Computed values

We ran transition-state theory on ωB97M-V//r2SCAN+rVV10 on TiBr4 adsorbed on methylated amorphous SiO2 (a model of SiOCH), with 2.8 Si-CH3 and 1.4 OH per nm² (1.45 nm² cell, gas at 10 Pa) (remark: not checked against measurements; one patch of a glass that a learned potential made; the slab may have a lower form) and found that its log₁₀ of the equilibrium fractional surface coverage of the undissociated molecule at 250 °C, reactions excluded is -8.4.
We ran transition-state theory on rev-vdW-DF2//r2SCAN+rVV10 on bis(ethylcyclopentadienyl)ruthenium adsorbed on a full inhibitor layer of trichloro(propyl)silane (bound by Si(nPr)Cl3 + H* → SiC3H7Cl2* + HCl; 2.6 per nm²), less one molecule per cell, on amorphous Si3N4 with 4.3 NH2 and 4.3 NH per nm² (1.16 nm² cell, gas at 10 Pa) (remark: not checked against measurements; one patch of a glass that a learned potential made; the slab has a lower form; with estimated vibrations) and found that its log₁₀ of the equilibrium fractional surface coverage of the undissociated molecule at 250 °C, reactions excluded is -8.7.
We ran transition-state theory on rev-vdW-DF2//r2SCAN+rVV10 on methanesulfonic acid adsorbed on TiN (100), bare (10 Pa gas pressure, 1.16 nm² cell) (remark: not checked against measurements) and found that its log₁₀ of the equilibrium fractional surface coverage of the undissociated molecule at 250 °C, reactions excluded is -5.8.
When MoCl5 adsorbed on a full inhibitor layer of (dimethylamino)trimethylsilane (bound by SiMe3(NMe2) + H* → SiC3H9* + C2H7N; 3.9 per nm²) on amorphous Ta₂O₅ surface with an OH density of 4.7 nm⁻² (10 Pa gas pressure, 1.27 nm² cell) is calculated with transition-state theory on optB88-vdW//r2SCAN+rVV10 (remark: not checked against measurements; one patch of a glass that a learned potential made; the slab has a lower form; with estimated vibrations), the log₁₀ of the equilibrium fractional surface coverage of the undissociated molecule at 400 °C, reactions excluded is -8.2.
When tetraisopropoxohafnium adsorbed on a full inhibitor layer of aniline (bound by aniline → C6H6N* + ½ H2; 2.0 per nm²) on W (110), bare (10 Pa gas pressure, 1.48 nm² cell) is calculated with transition-state theory on optB88-vdW//r2SCAN+rVV10 (remark: not checked against measurements; with estimated vibrations), the log₁₀ of the equilibrium fractional surface coverage of the undissociated molecule at 250 °C, reactions excluded is 0.0.
When tricarbonyl(trimethylenemethane)ruthenium adsorbed on a full inhibitor layer of benzaldehyde (bound by benzaldehyde → C7H5O* + ½ H2; 2.5 per nm²) on Ru (0001), bare (10 Pa gas pressure, 1.57 nm² cell) is calculated with transition-state theory on rev-vdW-DF2//r2SCAN+rVV10 (remark: not checked against measurements; with estimated vibrations), the log₁₀ of the equilibrium fractional surface coverage of the undissociated molecule at 250 °C, reactions excluded is -8.6.
When trichloro(cyclopentadienyl)hafnium adsorbed on a full inhibitor layer of (dimethylamino)trimethylsilane (bound by SiMe3(NMe2) + H* → SiC3H9* + C2H7N; 2.5 per nm²), less one molecule per cell, on amorphous HfO₂ surface with an OH density of 6.7 nm⁻² (10 Pa gas pressure, 1.19 nm² cell) is calculated with transition-state theory on HSE06-D3(BJ)//r2SCAN+rVV10 (remark: not checked against measurements; one patch of a glass that a learned potential made; with estimated vibrations), the log₁₀ of the equilibrium fractional surface coverage of the undissociated molecule at 250 °C, reactions excluded is -1.1.
When bis(ethylcyclopentadienyl)ruthenium adsorbed on a full inhibitor layer of 1,3-dimethylimidazol-2-ylidene (bound by IMe → C5H7N2* + ½ H2; 3.4 per nm²) on Cu (111), bare (10 Pa gas pressure, 1.48 nm² cell) is calculated with transition-state theory on optB88-vdW//r2SCAN+rVV10 (remark: not checked against measurements; with estimated vibrations), the log₁₀ of the equilibrium fractional surface coverage of the undissociated molecule at 250 °C, reactions excluded is -6.9.